Crystal	Symmetry	Case	Functional	Result
Fe(SO4)F	C2/c	(11-1) surface, ending in O over S, O and 2 O	r2SCAN+U	outward displacement of the outermost O atoms relative to the slab centre 0.02 Å
SrPdIn2	Cmcm	(001) surface, ending in In over SrPd	DFT (r2SCAN)	outward displacement of the outermost In atoms relative to the slab centre -0.07 Å
Co3Ga2Ge(010) slab	#65	Ga termination above Co	DFT (r2SCAN)	outward displacement of the outermost Ga atoms relative to the slab centre 0.13 Å
In2ZrF6	C2/m	(001) surface, ending in In over 2 F	r2SCAN+rVV10	outward displacement of the outermost In atoms relative to the slab centre 0.02 Å
Au3In2(0001) slab	#164	In termination above Au	DFT (r2SCAN)	outward displacement of the outermost In atoms relative to the slab centre 0.08 Å
RbEr2Cu3S5(130) slab	#63	Cu termination above Rb	DFT (r2SCAN)	outward displacement of the outermost Cu atoms relative to the slab centre -0.66 Å
RbAu(100) slab	#221	a half-occupied layer of Au termination above Rb	DFT (r2SCAN)	outward displacement of the outermost Au atoms relative to the slab centre -0.43 Å
Sc4N3(10-11) slab	#166	Sc termination above N, Sc, Sc, N and N	DFT (r2SCAN)	outward displacement of the outermost Sc atoms relative to the slab centre -0.11 Å
Sr2NiScPO3(110) slab	#129	a half-occupied layer of NiO2 termination above Sr2ScPO	DFT (r2SCAN)	outward displacement of the outermost Ni atoms relative to the slab centre -0.47 Å; outward displacement of the outermost O atoms relative to the slab centre -0.32 Å
Ba2CaPt7B2(10-14) slab	#166	Ba termination above B	DFT (r2SCAN)	outward displacement of the outermost Ba atoms relative to the slab centre 0.12 Å
Zr2CO(24-1) slab	#15	Zr2CO termination above Zr2CO	DFT (r2SCAN)	outward displacement of the outermost O atoms relative to the slab centre 0.03 Å; outward displacement of the outermost C atoms relative to the slab centre 0.08 Å
AlSb(110) slab	-	AlSb termination above AlSb	r2SCAN+rVV10	outward displacement of the outermost Al atoms relative to the slab centre -0.53 Å; outward displacement of the outermost Sb atoms relative to the slab centre 0.26 Å
Ru2MnGe(110) slab	#225	Ru2MnGe termination above Ru2MnGe	DFT (r2SCAN)	outward displacement of the outermost Ge atoms relative to the slab centre 0.05 Å; outward displacement of the outermost Ru atoms relative to the slab centre -0.12 Å; outward displacement of the outermost Mn atoms relative to the slab centre 0.09 Å
La2Y3Pd2(100) slab	#12	a half-occupied layer of Y termination above Y and LaPd	DFT (r2SCAN)	outward displacement of the outermost Y atoms relative to the slab centre -0.34 Å
CuNiO2	C2/m	(11-2) surface, ending in O over CuNi	r2SCAN+U	outward displacement of the outermost O atoms relative to the slab centre -0.02 Å
LaZnIn5(001) slab	#123	a half-occupied layer of Zn termination above 2 In	DFT (r2SCAN)	outward displacement of the outermost Zn atoms relative to the slab centre -0.59 Å
LiMg4Ru2H13	P63/mmc	(0001) surface, ending in MgH3 over Ru	DFT (r2SCAN)	outward displacement of the outermost Mg atoms relative to the slab centre -0.34 Å; outward displacement of the outermost H atoms relative to the slab centre 0.08 Å
Ti4CrC5(10-11) slab	#166	a half-occupied layer of Ti termination above a half-occupied layer of C, Ti, C, a half-occupied layer of Ti and C	DFT (r2SCAN)	outward displacement of the outermost Ti atoms relative to the slab centre -0.12 Å
RbYO2(10-14) slab	#166	O termination above RbY	DFT (r2SCAN)	outward displacement of the outermost O atoms relative to the slab centre -0.15 Å
PuS(10-11) slab	#166	a half-occupied layer of Pu termination above S	DFT (r2SCAN)	outward displacement of the outermost Pu atoms relative to the slab centre -0.11 Å
LaTi2O5(010) slab	#59	O termination above Ti	DFT (r2SCAN)	outward displacement of the outermost O atoms relative to the slab centre 0.03 Å
Ca3Ru2O7	Cmc21	(100) surface, ending in O over Ca	DFT (r2SCAN)	outward displacement of the outermost O atoms relative to the slab centre -0.01 Å
YCrWO6(210) slab	#33	O (out of 7 O) termination above 3 O, O, YW, Cr, CrW, 6 O (out of 7 O) and O	r2SCAN+U	outward displacement of the outermost O atoms relative to the slab centre 0.16 Å
UTcC2(111) slab	#62	C (out of UC) termination above U, Tc, C, Tc, U (out of UC) and 4 C	DFT (r2SCAN)	outward displacement of the outermost C atoms relative to the slab centre -0.26 Å
Ta2NiS5	Cmcm	(021) surface, ending in S over S, Ta, Ni and S	r2SCAN+rVV10	outward displacement of the outermost S atoms relative to the slab centre -0.18 Å
orthorhombic PtSi(001) slab	#62	Si termination above Pt	DFT (r2SCAN)	outward displacement of the outermost Si atoms relative to the slab centre 0.01 Å
C12H12BN8Tl(100) slab	#2	Tl termination above H	r2SCAN+rVV10	outward displacement of the outermost Tl atoms relative to the slab centre 0.58 Å
MgZr2Ti(101) slab	#123	a half-occupied layer of Ti termination above Zr	DFT (r2SCAN)	outward displacement of the outermost Ti atoms relative to the slab centre -0.20 Å
CsCl-type TbZn(111) slab	-	a half-occupied layer of Zn termination above Tb	DFT (r2SCAN)	outward displacement of the outermost Zn atoms relative to the slab centre -0.36 Å
GdZnSn2(112) slab	#129	Sn termination above Gd2Zn2Sn2	DFT (r2SCAN)	outward displacement of the outermost Sn atoms relative to the slab centre 0.08 Å
rhombohedral CoZrF6(01-12) slab	-	a half-occupied layer of F termination above 2 F and CoZr	r2SCAN+U	outward displacement of the outermost F atoms relative to the slab centre 0.01 Å
FeB-type HfSi(210) slab	#62	Si termination above Hf	DFT (r2SCAN)	outward displacement of the outermost Si atoms relative to the slab centre 0.11 Å